When a sheet of SiAsS (space group P-1) (2 layers) is calculated with MACE-MPA-0+D3(BJ) (machine-learned potential), the cleavage energy is 0.28 J/m2.

When an isolated sheet of ZrTi$_2$Sn$_2$S$_{10}$ (space group C2/m) (1 layer) is calculated with r2SCAN+D3(BJ), the cleavage energy is 0.33 J/m2.

We ran r2SCAN+D3(BJ) on an isolated sheet of ZrSn$_4$S$_2$Se$_8$ (space group Cm) (1 layer) and found that its cleavage energy is 0.30 J/m2.

When an isolated sheet of Hf$_2$Sn$_3$Se$_{10}$ (space group C2/m) (2 layers) is calculated with rVV10, the cleavage energy is 0.40 J/m2.

When an isolated sheet of Sr$_2$TeBr$_2$ (space group R$\bar{3}$m) (3 layers) is calculated with optB88-vdW, the cleavage energy is 0.22 J/m2.

When an isolated sheet of ThNAt (space group P4/nmm) (3 layers) is calculated with rVV10, the cleavage energy is 0.38 J/m2.

When a sheet of PbO (space group P63mc) (4 layers) is calculated with r2SCAN+rVV10, the cleavage energy is 0.33 J/m2.

When an isolated sheet of ZrSnSe$_4$ (space group Cmc2$_1$) (1 layer) is calculated with r2SCAN+D3(BJ), the cleavage energy is 0.35 J/m2.

We ran optB88-vdW on an isolated sheet of GeSSe (space group Pmm2) (2 layers) and found that its cleavage energy is 0.38 J/m2.

When an isolated sheet of InGa$_2$Te$_3$ (space group Cm) (1 layer) is calculated with rVV10, the cleavage energy is 0.35 J/m2.

We ran r2SCAN+rVV10 on an isolated sheet of PdTeO$_3$ (space group P2$_1$/m) (1 layer) and found that its cleavage energy is 0.75 J/m2.

We ran HSE06+D3 on an isolated sheet of Bi$_3$SbS$_2$Te$_4$ (space group Pm) (2 layers) and found that its cleavage energy is 0.27 J/m2.

When an isolated sheet of AgGaP$_2$Se$_6$ (space group P$\bar{3}$1c) (1 layer) is calculated with PET-OMat-S+D3(BJ) (machine-learned potential), the cleavage energy is 0.32 J/m2.

When a sheet of Ti2SbTe2 (space group R-3m) (1 layer) is calculated with r2SCAN+D3(BJ), the cleavage energy is 0.47 J/m2.

We ran rev-vdW-DF2 on an isolated sheet of SnGeS$_3$ (space group P2$_1$/c) (1 layer) and found that its cleavage energy is 0.34 J/m2.

When an isolated sheet of Ga$_6$Te$_5$Se (space group Cm) (1 layer) is calculated with rVV10, the cleavage energy is 0.34 J/m2.

When an isolated sheet of ordered Sn$_{0.75}$Ge$_{0.25}$SSe (space group Pm) (1 layer) is calculated with HSE06+D3, the cleavage energy is 0.22 J/m2.

When an isolated sheet of H$_2$P$_2$ZrO$_6$ (space group P$\bar{3}$) (1 layer) is calculated with PET-OMat-S+D3(BJ) (machine-learned potential), the cleavage energy is 0.40 J/m2.

When an isolated sheet of TiP$_2$O$_6$F$_2$ (space group P$\bar{3}$m1) (1 layer) is calculated with rVV10, the cleavage energy is 0.28 J/m2.

We ran r2SCAN+D3(BJ) on an isolated sheet of ZrTeS$_4$ (space group C2/m) (2 layers) and found that its cleavage energy is 0.32 J/m2.

When a sheet of Si2Te (space group Cmcm) (3 layers) is calculated with rVV10, the cleavage energy is 0.44 J/m2.

When a sheet of HfS2 (space group R-3m) (2 layers) is calculated with r2SCAN+rVV10, the cleavage energy is 0.30 J/m2.

When a sheet of Pb2CdO2Cl2 (space group C2/m) (2 layers) is calculated with rev-vdW-DF2, the cleavage energy is 0.35 J/m2.

When a sheet of AlSCl (space group P3m1) (1 layer) is calculated with LDA, the cleavage energy is 0.17 J/m2.